DFT results

| formula | case | theory | remark | ground-state spin multiplicity |
|---|---|---|---|---|
| gaseous MnCpCl | - | ωB97M-V//ωB97X-D3(BJ) | - | 6 |
| gaseous CoF(CO)2 | - | ωB97M-V//ωB97X-D3(BJ) | - | 3 |
| gaseous Mn(NH2)(CO)3⁺ | cation of: amidotricarbonylmanganese | ωB97M-V//ωB97X-D3(BJ) | a ground state's spin is unsure | 6 |